DFT results

formula  symmetry  case  method  calculated maximum bandgap in the neighbourhood of the Fermi energy [eV]  calculated HOMO-LUMO gap [eV]  expt.
Ge$_{2}$Si$_{3}$O$_{10}$  No. 5  In dopant on a Ge site, 1 in 4  PBEsol  3.980  0.030  -
galena (PbS)  No. 225  As dopant on a S site, 1 in 16  mBJ  0.933  0.000  undoped PbS (Fm-3m): band gap = 0.4 eV (bulk)